DFT results

## Zn2GeTe3 in P3m1, no. 156
rev-vdW-DF2 results
volume: 31.7 Å³/atom

## ZrTiN2 in P4/mmm
r2SCAN results
elastic constant C13: 125.8 GPa
elastic constant C33: 573.7 GPa
elastic constant C44: 143.3 GPa
Poisson's ratio (Hill average): 0.240
longitudinal speed of sound in a polycrystal: 8.867 km/s
transverse speed of sound in a polycrystal: 5.187 km/s

## intermetallic Ag2CuSn in Pmm2, no. 25
SevenNet-l3i5 (machine-learned potential) results
lowest optical phonon at the zone centre (negative if imaginary): 48.48 cm⁻¹

## NaH in Fm-3m
r2SCAN results
mean electronic relative permittivity: 2.877
long-wavelength refractive index (mean over directions): 1.696
birefringence (extraordinary less ordinary index): 0.000
lab value: refractive index 1.47 (B1, at 589 nm)